Task: estimate the DFT-PBEsol result for BaCaF2Br2 (space group P4mm).
Answer: low-frequency dielectric constant 12

Q: What does r2SCAN+SOC give for CGeSiSn (space group R3m)?
A: The density of states within about 0.2 eV of the Fermi energy is 0.024 states/eV per atom.